Computed values

| compound | symmetry | system | theory | remark | result |
|---|---|---|---|---|---|
| B₂Al₄N₅As | P3m1 | - | PBEsol | - | density of states within about 0.4 eV of the Fermi level 0.076 states/eV per atom |
| Bi₃NiCo₂La₉ | P3̄m1 | +2.4% uniaxial strain along [1-100], other dimensions held | PBEsol | doubtful: the cells may differ in a second way, such as a distortion that only some of them made, so their differences needn't come from the stated change | density of states within about 0.4 eV of the Fermi level 0.989 states/eV per atom |
| Pd₂Ni₉Fe | P4/mmm | - | TM | - | density of states within about 0.4 eV of the Fermi level 1.072 states/eV per atom; spin polarisation near the Fermi level -65.75 %; largest spin moment on one atom 2.910 μB |
| MoRh | Pmma | - | HSE06 | - | density of states within about 0.4 eV of the Fermi level 0.486 states/eV per atom |
| Hf4WS4Se6 | P3m1 | - | rev-vdW-DF2 | doubtful: the average over energy may be far from the value at the Fermi level itself, and can even change the other way | density of states within about 0.4 eV of the Fermi level 0.226 states/eV per atom |
| Y₈P₄TeSe₃ | Imm2 | - | AM05 | - | density of states within about 0.4 eV of the Fermi level 0.365 states/eV per atom |
| Mo₃Si₄C₇ | R3m | at 10 GPa | PBEsol | doubtful: the average over energy may be far from the value at the Fermi level itself, and can even change the other way | density of states within about 0.4 eV of the Fermi level 0.350 states/eV per atom |
| mu-Co₆Ta₇ | - | - | LDA | - | density of states within about 0.4 eV of the Fermi level 1.047 states/eV per atom |
| Ni₃CuCo₆Ru₆ | Fmm2 | - | BEEF-vdW | - | density of states within about 0.4 eV of the Fermi level 1.276 states/eV per atom; spin polarisation near the Fermi level -13.54 %; largest spin moment on one atom 1.644 μB |
| WLaO₄ | C2/c | - | vdW-DF2 | - | density of states within about 0.4 eV of the Fermi level 0.465 states/eV per atom |
| Ca4Ni4Si3Ge | R3 | +3% biaxial strain in the (0001) plane | LDA | - | density of states within about 0.4 eV of the Fermi level 0.414 states/eV per atom |
| Rh₈HfCd₃ | P3m1 | - | r2SCAN+SOC | - | density of states within about 0.4 eV of the Fermi level 0.719 states/eV per atom |
| Ti₃Se₄ | P6₃/m | - | r2SCAN | - | density of states within about 0.4 eV of the Fermi level 0.547 states/eV per atom |
| PdCN2 | Cmcm | on the lattice of NiCN2 | PBEsol+SOC | doubtful: a missing or small moment may come from starting with too little spin, or none | density of states within about 0.4 eV of the Fermi level 0.269 states/eV per atom |
| In₃Al₃P₂N₃Sb | Pmm2 | +0.5% biaxial strain in the (100) plane | AM05 | - | density of states within about 0.4 eV of the Fermi level 0.250 states/eV per atom |
| Y₃Ba₇O₂ | Cmmm | - | PBEsol | - | density of states within about 0.4 eV of the Fermi level 1.489 states/eV per atom; shear modulus (Hill average) 12.13 GPa; Young's modulus (Hill average) 30.98 GPa; Poisson's ratio (Hill average) 0.277; longitudinal speed of sound in a polycrystal 2.824 km/s; transverse speed of sound in a polycrystal 1.568 km/s |
| ScNi2B2C | I4/mmm | - | PBEsol+SOC | - | density of states within about 0.4 eV of the Fermi level 0.444 states/eV per atom |
| YBa₅C₆ | C2/m | +0.75% uniaxial strain along [010] | SCAN+rVV10 | - | density of states within about 0.4 eV of the Fermi level 1.084 states/eV per atom |
| Al₈Cu₃Ti | C222 | - | r2SCAN | - | density of states within about 0.4 eV of the Fermi level 0.372 states/eV per atom |
| Pd₃Te₈ | R3̄ | at 8 GPa | SCAN | - | density of states within about 0.4 eV of the Fermi level 0.453 states/eV per atom |
| ScTi3N4 | P63/mmc | - | BEEF-vdW | - | density of states within about 0.4 eV of the Fermi level 0.375 states/eV per atom |
| Nb₄Ti₂ZrHfGe₄ | Amm2 | at 8 GPa | SCAN | - | density of states within about 0.4 eV of the Fermi level 0.486 states/eV per atom |
| Zr3TiSb2As2 | P-3m1 | P3m1 order with 5% unlike pairs | TPSS | doubtful: a label or description may not fit the structure that was computed | density of states within about 0.4 eV of the Fermi level 0.380 states/eV per atom |
| LaLu5Ru4Ni2 | I4/mmm | - | PBEsol | - | density of states within about 0.4 eV of the Fermi level 0.502 states/eV per atom |